Simulation summary

α-cristobalite SiO2(101) surface with 4.9 single silanol groups per nm², band of the Si-O stretch of OH bonded to Si (mixed with the motion of the slab's own bonds; the lower in wavenumber of 2 such; one mode per cell) at the reacting site before the step O-HfCl3* + H2O → O-HfCl2(OH)* + HCl (earlier: HfCl4 binds at O-H and loses Cl as HCl), slab model with a cell area of 1.6 nm²; DFT (PBEsol) (remark: such values missed their lab check in r2SCAN+rVV10); harmonic normal-mode frequency 909 1/cm
β-Si3N4(0001) with 6.0 NH2 and 6.0 NH per nm², band of the bend of NH bonded to Hf and Si (one mode per cell) at the reacting site after the step N-Hf(NH2)(NEtMe)2* + NH3 → N-Hf(NH2)2(NEtMe)* + HNEtMe (earlier: Hf(NEtMe)4 binds at N-H and loses NEtMe as HNEtMe, then NH3 replaces the grafted group's NEtMe with NH2, releasing HNEtMe), 1.5 nm² cell; r²SCAN+rVV10 (remark: such values missed their lab check in r2SCAN+rVV10; the product may have lower forms); harmonic normal-mode frequency 988 1/cm
clean 2×1-reconstructed Si(001) surface, band of the umbrella of SnH3 bonded to Ge (one mode per cell) at the reacting site after the step SnH4(g) → SnH3* + H* (at neighbouring atoms of two dimers in one row (bare Ge and bare Ge)), slab model with a cell area of 2.4 nm²; rev-vdW-DF2 (remark: the product may have lower forms); harmonic normal-mode frequency 612 1/cm
uncovered (0001) face of ruthenium, band of the umbrella of CH3 bonded to three Ru (one mode per cell) at the reacting site after the step SiMe3* → SiMe2* + Me* (earlier: SiMe3(NMe2) dissociates at its bond to NMe2), slab model with a cell area of 1.0 nm²; DFT (PBEsol) (remark: such values missed their lab check in r2SCAN+rVV10; the product may have lower forms); harmonic normal-mode frequency 1128 1/cm
(-111) facet of monoclinic HfO2 hydroxylated to 2.3 terminal and 2.3 bridging OH sites per nm², band of the O-H stretch of OH bonded to Hf (one mode per cell) at the reacting site before the step O-H* + AlEt3 → O-AlEt2* + C2H6, slab model with a cell area of 1.3 nm²; DFT (PBEsol) (remark: such values missed their lab check in r2SCAN+rVV10); harmonic normal-mode frequency 3703 1/cm
amorphous InGaZnO4 with 6.9 OH per nm², band of the bend of OH bonded to Ga and In (one mode per cell) at the reacting site before the step O-H* + ZnEt2 → O-ZnEt* + C2H6, 1.2 nm² cell; DFT (PBEsol) (remark: such values missed their lab check in r2SCAN+rVV10; one small patch, and a learned potential made the glass); harmonic normal-mode frequency 795 1/cm